DFT results

crystal & space group & functional & remark & energy of mixing from Mo2Ge and Mo2B in the P-31m structure [meV/atom] \\
\hline
Mo6BGe2 & P-31m & MS-PBEl & doubtful: the cell and its end members may not have kept one structure & -17.19 \\